When ScSb3Se4Te2 (space group Cm) is calculated with PET-OMat-S+D3(BJ) (machine-learned potential) (remark: without LO-TO splitting), the ω_max(Γ) is 229 1/cm.
We ran PET-MAD-S 1.6 (machine-learned potential) on GaAl4P2As3 (space group I-4m2) (remark: without LO-TO splitting) and found that its ω_max(Γ) is 438 1/cm.
We ran PET-OMAD-S+D3(BJ) (machine-learned potential) on SrNiO3 (space group P63mc) (remark: without LO-TO splitting) and found that its ω_max(Γ) is 679 1/cm.
When the yttrium bismuth sulfide Y5Bi4S (space group I4/m) is calculated with PET-OMat-S (machine-learned potential) (remark: without LO-TO splitting), the ω_max(Γ) is 197 1/cm.
We ran AM05 on intermetallic Sr4Ca3Au2 (space group C2/m) (remark: without LO-TO splitting) and found that its ω_max(Γ) is 187 1/cm.
When intermetallic ZrCuGa (space group Pnma) is calculated with PBEsol (remark: without LO-TO splitting), the ω_max(Γ) is 270 1/cm.
When Zr4PtCu (space group P4/mmm) is calculated with MACE-MPA-0 (machine-learned potential) (remark: without LO-TO splitting), the ω_max(Γ) is 213 1/cm.
When CaMg2PBi (space group P3m1) is calculated with PET-OMAD-S+D3(BJ) (machine-learned potential) (remark: without LO-TO splitting), the ω_max(Γ) is 302 1/cm.
When TiAu2Zn2 (space group Cmcm) is calculated with PET-MAD-S 1.6 (machine-learned potential) (remark: without LO-TO splitting), the ω_max(Γ) is 240 1/cm.
We ran r2SCAN on the lanthanum cobalt arsenide LaCoAs2 (space group P4/nmm) (remark: doubtful; without LO-TO splitting) and found that its ω_max(Γ) is 262 1/cm.
When intermetallic Fe2Pd7 (space group Fmmm) is calculated with EAM (force field) (remark: without LO-TO splitting), the ω_max(Γ) is 219 1/cm.
When intermetallic Au3Ag2In2 (space group P-1) is calculated with PET-MAD-S 1.6 (machine-learned potential) (remark: without LO-TO splitting), the ω_max(Γ) is 132 1/cm.
We ran PBEsol on ordered Zr0.75Ti0.25As (space group P3m1) (remark: without LO-TO splitting) and found that its ω_max(Γ) is 288 1/cm.
When intermetallic Sc3PtGa2Al3 (space group P-62m) is calculated with MACE-MPA-0 (machine-learned potential) (remark: without LO-TO splitting), the ω_max(Γ) is 295 1/cm.
We ran PBEsol on intermetallic FeCo5Pd2 (space group P3m1) (remark: without LO-TO splitting) and found that its ω_max(Γ) is 294 1/cm.
We ran SevenNet-l3i5 (machine-learned potential) on intermetallic Ti2TaCo3 (space group P4/mmm) (remark: without LO-TO splitting) and found that its ω_max(Γ) is 179 1/cm.